| Formula | Symmetry | System | Theory | Result |
|---|---|---|---|---|
| tetragonal TmAu₂(001) surface | I4/mmm, tetragonal | 9.0 Å thick | r2SCAN | near-Fermi-level density of states (DOS, window half-width ≈ 0.2 eV) 1.292 states/eV per atom; spin polarisation near the Fermi level -66.53 %; largest local magnetic moment (spin contribution) 1.479 μ_B |
| tetragonal Ti₂ZnSn(100) surface | I4/mmm, tetragonal | 8.0 Å thick | rev-vdW-DF2 | near-Fermi-level density of states (DOS, window half-width ≈ 0.2 eV) 1.066 states/eV per atom |
| Rh8Pt | - | (110) film, about 11 Å thick ({100} on the underlying cubic axes), with Au for the outermost Rh | HSE06 | near-Fermi-level density of states (DOS, window half-width ≈ 0.2 eV) 0.802 states/eV per atom |
| RuNi4 | I4/m | - | PBEsol | near-Fermi-level density of states (DOS, window half-width ≈ 0.2 eV) 1.512 states/eV per atom; shear modulus (VRH average) 117.2 GPa; Young's modulus E in the Hill approximation 305.2 GPa; second-order elastic constant C11 378.1 GPa; second-order elastic constant C12 184.0 GPa; second-order elastic constant C13 212.9 GPa |